Simulation summary

compound, space group, system, method, result
rutile VO2, P42/mnm, "Sn substituting for V, 1 in 8", DFT-r2SCAN, lattice constant a 4.552 Å; lattice constant c 2.905 Å; mean distance from the doped site to its 6 nearest neighbours 2.045 Å; change in volume per atom 3.209 %
(110)-oriented TlInF₃ surface, "C2/m, no. 12", 8.4 Å film, vdW-DF-cx, electron affinity 3.3 eV
(001)-oriented Cr₂Ta₂C₃ surface, "C2/m, no. 12", 9.7 Å film, PBEsol+SOC, work function 4.3 eV
SrZrSe₃, "Pnma, no. 62", -, HISS, computed smallest direct gap 1.131 eV